Calculated properties

formula  space group  case  theory  remark  γ$_{surf}$ [J m-2]
VWAsP  Pmn2$_{1}$  (010)-oriented surface, 17.1 Å film  LDA  doubtful: it includes the strain energy of another functional's geometry  2.44